HSE06 run on AuCoS2 (P63/mmc), Rh substituting for Co, 1 in 8 finished: substitution energy E_sub = -0.4 eV
HSE06 run on Cd5STe4 (I-4m2, no. 119), neutral V(Te) defect (site 2 of 2), 30-site supercell, all Δμ = 0 relative to the elemental phases (remark: doubtful: it includes the strain energy of another functional's geometry) finished: E_f = 3.0 eV
r2SCAN-L run on Sn5Ge2Si5 (P3m1, no. 156), neutral Ge(Sn) defect (site 4 of 5), 36-site supercell, all Δμ = 0 relative to the elemental phases (remark: doubtful: it includes the strain energy of another functional's geometry) finished: E_f = -0.2 eV
PBEsol run on MnFe2CoPt2(110) slab (P4mm, no. 99), 7.4 Å thick finished: surface formation energy = 2.5 J m-2
r2SCAN run on K4Ba4Hg4BiSb3 (P-43m, no. 215) finished: ΔEf = -0.8 eV per atom
EAM (force field) run on Fe3Co5Pt (Imm2) finished: cell volume per atom = 11 Å³ per atom
SG4 run on TaNb3C2 (Pmn21) finished: N(E) within ~0.4 eV of EF = 0.385 states/eV per atom
LDA run on Y6FeTe2 (P-62m) finished: N(E) within ~0.4 eV of EF = 1.135 states/eV per atom, near-EF spin polarization = -0.58 %, maximum site-projected spin moment = 0.889 Bohr magnetons